DFT results

At the TASK level, NaMgAsO4 (I-4) (at 20 GPa) shows a computed smallest direct gap of 6.410 eV. According to PBEsol, monoclinic In5N2PSbAs (Cm, monoclinic) has a volume of 22.6 Å³/atom. According to PET-OMat-S (machine-learned potential), cubic GaCuY2 (Fm-3m, cubic) has a bulk modulus of 65 GPa. According to HISS, orthorhombic In2Al2N2PAs (Pmm2, orthorhombic) has a computed band gap of 0.00 eV.